Simulation summary

| Crystal | Space group | System | Theory | Result |
|---|---|---|---|---|
| monoclinic Sn4Pd3 | No. 12 | - | DFT (LDA) | density of states within about 0.4 eV of the Fermi level 0.390 states/eV per atom |
| tetragonal YLaMg | No. 107 | - | DFT-PBEsol | density of states within about 0.4 eV of the Fermi level 1.173 states/eV per atom; shear modulus (Hill average) 24.47 GPa; Young's modulus (Hill average) 60.17 GPa; highest zone-centre vibration of the computed cell 219.0 cm⁻¹; energy of mixing from MgLa2 and MgY2 in the P4/mmm structure -1.262 meV/atom; Poisson's ratio (Hill average) 0.230 |
| Ta5TiCN5 | P3m1 | - | BEEF-vdW | density of states within about 0.4 eV of the Fermi level 0.442 states/eV per atom |
| monoclinic MoNb2S6 | No. 8 | - | rVV10 | density of states within about 0.4 eV of the Fermi level 0.425 states/eV per atom; highest zone-centre vibration of the computed cell 384.7 cm⁻¹ |
| Hf3VPt4 | I4mm | - | OFR2 | density of states within about 0.4 eV of the Fermi level 0.849 states/eV per atom |
| ThCr2Si2-type Ir2GdSi2 | - | +1% biaxial strain in the (001) plane | LDA+U | density of states within about 0.4 eV of the Fermi level 0.349 states/eV per atom; largest spin moment on one atom 6.931 μB |
| rhombohedral ordered CrTe0.75Se1.25 | No. 146 | - | DFT-PBEsol | density of states within about 0.4 eV of the Fermi level 0.528 states/eV per atom; spin polarisation near the Fermi level -10.19 %; shear modulus (Hill average) 51.53 GPa; Young's modulus (Hill average) 128.1 GPa; highest zone-centre vibration of the computed cell 263.3 cm⁻¹; largest spin moment on one atom 2.520 μB |
| orthorhombic Bi2La | No. 62 | - | DFT-r2SCAN | density of states within about 0.4 eV of the Fermi level 0.483 states/eV per atom |
| tetragonal Al5Ni | No. 140 | - | r2SCAN+rVV10 | density of states within about 0.4 eV of the Fermi level 0.265 states/eV per atom |
| tetragonal ordered Ba0.25Sr0.25Ca0.5NiSi | No. 107 | - | HISS+SOC | density of states within about 0.4 eV of the Fermi level 0.474 states/eV per atom |
| rhombohedral ordered Zr1.5Ti0.5FeAl3 | No. 160 | - | DFT-PBEsol | density of states within about 0.4 eV of the Fermi level 0.982 states/eV per atom; spin polarisation near the Fermi level -7.88 %; highest zone-centre vibration of the computed cell 488.4 cm⁻¹; largest spin moment on one atom 1.682 μB; energy of mixing from Zr2FeAl3 and Ti2FeAl3 in the R-3m structure 5.593 meV/atom |
| hexagonal Ta3B2S | No. 194 | - | DFT-r2SCAN | density of states within about 0.4 eV of the Fermi level 0.306 states/eV per atom |